Simulation summary

When the reaction C4H12NOSi* + H2 → C4H13NOSi + H* at a full inhibitor layer of bis(dimethylamino)dimethylsilane (bound by SiMe2(NMe2)2 + H* → SiC4H12N* + C2H7N; 1.8 per nm²) on amorphous Al2O3 with 7.2 OH per nm² (1.11 nm² cell, gas at 10 Pa) is calculated with transition-state theory on r2SCAN+rVV10 (remark: this method missed its lab check on layers' densities and losses; an unconfirmed saddle; one patch of a glass that a learned potential made; the slab has a lower form; with estimated vibrations), the log10 of the net rate per site in s⁻¹ at 150 °C, ignoring competing reactions is -20.2, the log10 of the net rate per site in s⁻¹ at 250 °C, ignoring competing reactions is -15.5, the log10 of the net rate per site in s⁻¹ at 350 °C, ignoring competing reactions is -12.4 and the log10 of the net rate per site in s⁻¹ at 450 °C, ignoring competing reactions is -10.3.
When the reaction O-[C4H12NSi]* + Hf(NEtMe)4 → O-Hf(NEtMe)3* + [C4H12NSi]NEtMe (Hf(NEtMe)4 = tetrakis(ethylmethylamido)hafnium) at a full inhibitor layer of bis(dimethylamino)dimethylsilane (bound by SiMe2(NMe2)2 + H* → SiC4H12N* + C2H7N; 2.1 per nm²), less one molecule per cell, on amorphous SiO2 with 4.1 OH per nm² (1.45 nm² cell, gas at 10 Pa) is calculated with transition-state theory on r2SCAN+rVV10 (remark: not checked against measurements; one patch of a glass that a learned potential made; the reference layer relaxed to a lower form; the slab has a lower form; with estimated vibrations), the log10 of the net rate per site in s⁻¹ at 150 °C, ignoring competing reactions is -17.0, the log10 of the net rate per site in s⁻¹ at 250 °C, ignoring competing reactions is -14.4 and the log10 of the net rate per site in s⁻¹ at 350 °C, ignoring competing reactions is -12.6.
We ran transition-state theory on optB88-vdW//r2SCAN+rVV10 on the reaction N-H* + SiMe3(OMe) → N-SiMe3* + MeOH (SiMe3(OMe) = methoxytrimethylsilane) on amorphous Si3N4 surface with 4.3 NH2 nm⁻² and 4.3 NH nm⁻² (lateral cell area 1.16 nm², under 10 Pa of gas) (remark: r2SCAN+rVV10 missed its lab check on sticking probabilities; a higher saddle may lie on the way; its edge-sharing tetrahedra may be unusually reactive; one patch of a glass that a learned potential made; the slab has a lower form) and found that its log10 of the net rate per site in s⁻¹ at 150 °C, ignoring competing reactions is -9.6, its log10 of the net rate per site in s⁻¹ at 250 °C, ignoring competing reactions is -8.3, its log10 of the net rate per site in s⁻¹ at 350 °C, ignoring competing reactions is -7.4 and its log10 of the net rate per site in s⁻¹ at 450 °C, ignoring competing reactions is -6.8.
We ran transition-state theory on rev-vdW-DF2//r2SCAN+rVV10 on the reaction MoO2Cl2 → MoOCl2* + O* at a full inhibitor layer of butylphosphonic acid (bound by BuPO3H2 → PC4H10O3* + ½ H2; 5.7 per nm²) on bare Ru(0001) (1.57 nm² cell, gas at 10 Pa) (remark: not checked against measurements; an inhibitor lifts off the surface, over an unknown barrier; from a constrained structure, not a true saddle; includes a rearrangement of the surface; other bonds change too; the adsorbed precursor is ionized, so this holds only at about one per cell; the inhibitors move aside, over an unknown barrier; the product can fall back, so it assumes a further step that takes 1 s; the reference layer relaxed to a lower form; the top may be a constrained point on the way into the layer; with estimated vibrations) and found that its log10 of the net rate per site in s⁻¹ at 250 °C, ignoring competing reactions is -13.5, its log10 of the net rate per site in s⁻¹ at 400 °C, ignoring competing reactions is -11.9 and its log10 of the net rate per site in s⁻¹ at 550 °C, ignoring competing reactions is -12.1.
When the reaction PhPO3H2 → C6H6O3P* + H* (by O-H scission; PhPO3H2 = phenylphosphonic acid) on a-HfO2 slab with 6.7 surface OH per nm² (lateral cell area 1.19 nm², under 10 Pa of gas) is calculated with transition-state theory on r2SCAN+rVV10 (remark: this method missed its lab check on sticking probabilities; no saddle was found; one patch of a glass that a learned potential made; the product can fall back, so it assumes a further step that takes 1 s), the log10 of the net rate per site in s⁻¹ at 150 °C, ignoring competing reactions is 4.3, the log10 of the net rate per site in s⁻¹ at 250 °C, ignoring competing reactions is 4.3, the log10 of the net rate per site in s⁻¹ at 350 °C, ignoring competing reactions is 3.5 and the log10 of the net rate per site in s⁻¹ at 450 °C, ignoring competing reactions is 0.8.
We ran transition-state theory on rev-vdW-DF2//r2SCAN+rVV10 on the reaction [C4H4S]* + Mo(CO)6 → [C4H4S]Mo(CO)5* + CO at a full inhibitor layer of thiophene (bound by thiophene → C4H4S*; 2.7 per nm²) on clean (110) facet of W (lateral cell area 1.48 nm², under 10 Pa of gas) (remark: not checked against measurements; from a constrained structure, not a true saddle; other bonds change too; the top may be a constrained point on the way into the layer; with estimated vibrations) and found that its log10 of the net rate per site in s⁻¹ at 150 °C, ignoring competing reactions is -5.8, its log10 of the net rate per site in s⁻¹ at 250 °C, ignoring competing reactions is -5.1 and its log10 of the net rate per site in s⁻¹ at 350 °C, ignoring competing reactions is -4.6.
When the reaction [CHO2]* + Hf(NMe2)4 → NMe2* + [CHO2]Hf(NMe2)3* (Hf(NMe2)4 = tetrakis(dimethylamido)hafnium) at a full inhibitor layer of HCOOH (bound by HCOOH → CHO2* + ½ H2; 6.7 per nm²) on clean (111) facet of Cu (lateral cell area 1.48 nm², under 10 Pa of gas) is calculated with transition-state theory on optB88-vdW//r2SCAN+rVV10 (remark: not checked against measurements; a by-product's leaving isn't counted; from a constrained structure, not a true saddle; other bonds change too; the product can fall back, so it assumes a further step that takes 1 s; with estimated vibrations), the log10 of the net rate per site in s⁻¹ at 150 °C, ignoring competing reactions is -5.8, the log10 of the net rate per site in s⁻¹ at 250 °C, ignoring competing reactions is -5.7 and the log10 of the net rate per site in s⁻¹ at 350 °C, ignoring competing reactions is -5.7.
When the reaction [C6H17N2Si]* + Mo(cht)(CO)3 → [C6H17N2Si]Mo(cht)(CO)2* + CO (Mo(cht)(CO)3 = tricarbonyl(cycloheptatriene)molybdenum) at a full inhibitor layer of bis(dimethylamino)dimethylsilane (bound by SiMe2(NMe2)2 → SiC6H17N2* + ½ H2; 2.0 per nm²) on clean (110) facet of Mo (lateral cell area 1.54 nm², under 10 Pa of gas) is calculated with transition-state theory on optB88-vdW//r2SCAN+rVV10 (remark: not checked against measurements; an unconfirmed saddle; with estimated vibrations), the log10 of the net rate per site in s⁻¹ at 150 °C, ignoring competing reactions is -14.7, the log10 of the net rate per site in s⁻¹ at 250 °C, ignoring competing reactions is -12.6 and the log10 of the net rate per site in s⁻¹ at 350 °C, ignoring competing reactions is -11.2.
When the reaction [C5H7O2]* + Mo(NtBu)2(NMe2)2 → NMe2* + [C5H7O2]Mo(NtBu)2(NMe2)* (Mo(NtBu)2(NMe2)2 = bis(tert-butylimido)bis(dimethylamido)molybdenum) at a full inhibitor layer of acetylacetone (enol) (bound by Hacac → C5H7O2* + ½ H2; 3.4 per nm²), less one molecule per cell, on bare TiN(100) surface (lateral cell area 1.78 nm², under 10 Pa of gas) is calculated with transition-state theory on rev-vdW-DF2//r2SCAN+rVV10 (remark: not checked against measurements; an unconfirmed saddle; other bonds change too; with estimated vibrations), the log10 of the net rate per site in s⁻¹ at 150 °C, ignoring competing reactions is -37.1, the log10 of the net rate per site in s⁻¹ at 250 °C, ignoring competing reactions is -31.4 and the log10 of the net rate per site in s⁻¹ at 350 °C, ignoring competing reactions is -27.5.